As2Si3O9 (P63/m) | PBE+D3(BJ) | average electron effective mass: 1.59 m₀
CaHfO2Te (I4mm), (100) face, t_film = 5.7 Å | PBE | avg. NN distance rNN: 2.270 Å | distance between the top and bottom atomic planes of the slab: 4.436 Å | minimum atomic pair distance r_min: 2.005 Å
Ti2GaAs3 (P-6m2), neutral vacancy on the Ti sublattice, 24-atom supercell | PBE | N(E) within ~0.4 eV of EF: 0.515 states/eV per atom
AuCu2AsSe4 (P-42m) | PET-OMat-S (machine-learned potential) | B0: 60 GPa
zinc-blende GaBi (F-43m), (110) surface, 4.5 Å film | PBEsol | ionisation energy: 4.4 eV
AlGaS3 (R3c) | PET-OMAD-S (machine-learned potential) | modulus of rigidity (Hill average): 41.44 GPa | VRH Young's modulus: 108.6 GPa | C11: 164.4 GPa | C12: 73.11 GPa | C13: 56.92 GPa | C33: 160.2 GPa
ordered MgS0.5Se0.5 (R-3m), (11-20) face, t_film = 5.6 Å | HSE06@PBE | calculated direct band gap: 1.351 eV
CoPtGeSi (Pmn21) | PBEsol | N(E) within ~0.2 eV of EF: 0.221 states/eV per atom
YScSi2O7 (C2), Al dopant on a Si site, site fraction 1/6 | r2SCAN+D3(BJ) | total spin moment ms of the cell: 1 μ_B | maximum site-projected spin moment: 0.543 μ_B
W2Mo3 (C2/m), (100) surface, 3.5 Å film | PET-OMat-S (machine-learned potential) | surface energy per unit area: 3.1 J m-2
stishovite (SiO2) (P42/mnm), (110) face, t_film = 11.8 Å | BKS (force field) | surface energy per unit area: 2.9 J m-2; vs observed: SiO2 (phase not stated): mean surface energy 0.3 J/m²
ordered Hf0.25Ti0.75Si2 (C222), Ge dopant on a Si site (site 1 of 3), site fraction 1/16 | PET-OMat-S (machine-learned potential) | substitution energy E_sub: 0.3 eV
YSi2TaO8 (I-4m2), neutral vacancy on the Si sublattice (site 2 of 2), 36-atom supercell | PBE | mean outward displacement of first-shell atoms from the defect site: 0.134 Å | largest displacement of a host atom: 0.162 Å
CaF2-type CoSi2, (111) face, t_film = 18.4 Å | WC | N(E) within ~0.2 eV of EF: 0.471 states/eV per atom
HfCoNiSi2 (I-4m2), (100) surface, 7.4 Å film | PBEsol | surface energy per unit area: 2.6 J m-2
VNbO4 (P21/c), (010) face, t_film = 9.4 Å | PBE | work function Φ: 5.2 eV
InAl2P3, slab model of the (010) surface, thickness ≈ 12 Å, indexed as {110} in the underlying cubic cell | RPBE | E_vac − E_CBM: 4.4 eV
NbWS3Te (Pmm2) | SCAN (remark: doubtful: it includes the strain energy of another functional's geometry) | enthalpy of formation: -0.8 eV/atom
Bi2Sb2SeTe5, sheet | SCAN | ionisation energy: 5.3 eV
ordered GaTe0.5Se0.5 (P-3m1), nanosheet, 3-layer slab | r2SCAN+D3(BJ) | hole conductivity effective mass (directional harmonic mean): 1.478 m₀
RuCuAl4 (I422), (100) face, t_film = 5.9 Å | PBEsol | surface energy per unit area: 1.9 J m-2
ordered Cs0.5Na0.5Cl (R-3m) | PBEsol | calculated direct band gap: 4.454 eV
Ge4SnSiN8 (R3m), neutral H interstitial, 28-atom cell | PBE | largest displacement of a host atom: 0.378 Å
Co2AgCu (P1) | PBEsol | volume: 12 A^3/atom